Simulation summary

| Compound | Symmetry | Method | Result |
|---|---|---|---|
| Ba2LaIr | R3m | r2SCAN | interband ε2 (0.5 eV) 41; interband ε2 (0.75 eV) 27; interband ε2 (1 eV) 20; interband ε2 (1.25 eV) 17; interband ε2 (1.5 eV) 14; interband ε2 (2 eV) 11 |
| AgCuFeO4 | No. 12 | r2SCAN+U | energy above hull 115 meV/atom; density 5.91 g/cm³ |